Computed values

the gas-phase dissociation CF3CH2OCF2CHF2 → CF3CH2OCF2 + CHF2, parent molecule: 1,1,2,2-tetrafluoroethyl 2,2,2-trifluoroethyl ether by PBE0-D3(BJ)//ωB97X-D3(BJ) (remark: not checked against measurements) -> BDE(0 K) 3.78 eV